## TaSi2 (P6222), interstitial Cl
r2SCAN results
remark: a host atom left its site as it relaxed; another form has nearly the same energy
point-defect relaxation volume from a 243-site supercell calculation: 21.6 Å3
minimum interatomic distance between the defect atom and Si: 2.20 Å
Q<sub>Bader</sub>(Cl), defect atom: -1.14 e

## [Zn(H<sub>3</sub>SiO<sub>4</sub>)(OH)(H<sub>2</sub>O)<sub>4</sub>](aq), octahedral, singlet, ligand bound by 1 O, protonated at O ×3; ligand, in any protonation state: silicate
B3LYP-D4/C-PCM with no outer waters results
O–H bond length of the H with the most positive partial charge: 0.971 Å
zero-point energy: 411.7 kJ mol⁻¹
coordination number of zinc: 6